Compound  Symmetry  Case  Functional  Remark  Result
Ni2Si  P4/nmm  (100) surface, 5.1 Å film  hybrid DFT (HSE06)  -  density of states within about 0.2 eV of the Fermi level 0.177 states/eV per atom
MoRu2  C2/m, no. 12  (110) facet, 7.8 Å thick  DFT (r2SCAN)  -  density of states within about 0.2 eV of the Fermi level 0.929 states/eV per atom
alpha-ruthenium(III) iodide  R-3, no. 148  2D sheet, 2-layer  rVV10  -  density of states within about 0.2 eV of the Fermi level 1.201 states/eV per atom
Au3Ag2Sn3  P6_3/mcm, no. 193  (10-11) facet, 11.2 Å thick  WC  -  density of states within about 0.2 eV of the Fermi level 0.347 states/eV per atom
SrLaSi4  I-4m2, no. 119  -  DFT-PBEsol  -  density of states within about 0.2 eV of the Fermi level 0.372 states/eV per atom
BaCuSn  C2/m, no. 12  -  DFT (LDA)  -  density of states within about 0.2 eV of the Fermi level 0.588 states/eV per atom
Co3Si  Pmmn, no. 59  -  DFT (LDA)  -  density of states within about 0.2 eV of the Fermi level 1.180 states/eV per atom; spin polarisation near the Fermi level -36.15 %; largest spin moment on one atom 0.955 μB
BaSr2Zn  P4/mmm  (110) surface, 11.2 Å film  DFT (r2SCAN)  -  density of states within about 0.2 eV of the Fermi level 1.213 states/eV per atom
AgCu7  -  thin (100)-oriented layer, ≈7 Å thick, Ag → Ti substitution at the outermost Ag sites  hybrid DFT (HSE06)  -  density of states within about 0.2 eV of the Fermi level 0.362 states/eV per atom
TaRu2Fe  Fm-3m  (110) surface, 4.3 Å film  DFT-PBEsol  -  density of states within about 0.2 eV of the Fermi level 1.056 states/eV per atom; spin polarisation near the Fermi level 4.91 %; largest spin moment on one atom 2.930 μB
Ag4Cu5  -  thin (001)-oriented layer, ~12 Å thick ({531} of the parent cubic lattice)  DFT (r2SCAN)  -  density of states within about 0.2 eV of the Fermi level 0.293 states/eV per atom
Mg3Y2Au4  P-3m1  -  r²SCAN+D3(BJ)  -  density of states within about 0.2 eV of the Fermi level 0.529 states/eV per atom
MgLaY  I4mm  (100) surface, 5.6 Å film  HSEsol  -  density of states within about 0.2 eV of the Fermi level 0.952 states/eV per atom
Pd8Au  I4/mmm  (100) surface, 8.3 Å film  HSEsol  -  density of states within about 0.2 eV of the Fermi level 1.058 states/eV per atom
Nb5WMn4  P4/mmm, no. 123  (101) facet, 9.0 Å thick  DFT-PBEsol  -  density of states within about 0.2 eV of the Fermi level 0.818 states/eV per atom; spin polarisation near the Fermi level -5.34 %; largest spin moment on one atom 3.549 μB
Ni5Si  P-62m  (10-10) surface, 11.0 Å film  DFT (r2SCAN)  -  density of states within about 0.2 eV of the Fermi level 1.568 states/eV per atom
BaPtGe3  I4mm, no. 107  (100) facet, 4.6 Å thick  DFT (r2SCAN)  -  density of states within about 0.2 eV of the Fermi level 0.620 states/eV per atom
Co5Ag3  Imm2, no. 44  (100) facet, 5.3 Å thick  DFT (r2SCAN)  -  density of states within about 0.2 eV of the Fermi level 0.543 states/eV per atom; spin polarisation near the Fermi level -22.41 %; largest spin moment on one atom 2.122 μB
Hf2Zr2S5Te3  Pm, no. 6  2D sheet, 3-layer  HSE06+D3(BJ)  -  density of states within about 0.2 eV of the Fermi level 0.084 states/eV per atom
GdRuSi  P4/nmm, no. 129  (100) facet, 10.4 Å thick  DFT (LDA)  -  density of states within about 0.2 eV of the Fermi level 0.946 states/eV per atom; spin polarisation near the Fermi level -11.09 %; largest spin moment on one atom 6.957 μB
MgLa2Pt2Al3  Cm, no. 8  -  MS0  -  density of states within about 0.2 eV of the Fermi level 0.697 states/eV per atom
SrRuGa  P4/nmm, no. 129  -  optB88-vdW  -  density of states within about 0.2 eV of the Fermi level 0.660 states/eV per atom
Mg2RhAu  P4/mmm, no. 123  (110) facet, 6.9 Å thick  DFT (r2SCAN)  -  density of states within about 0.2 eV of the Fermi level 0.409 states/eV per atom
MnFeAl  I4mm, no. 107  (110) facet, 9.4 Å thick  DFT-PBEsol  doubtful  density of states within about 0.2 eV of the Fermi level 0.851 states/eV per atom; spin polarisation near the Fermi level 31.25 %; largest spin moment on one atom 1.288 μB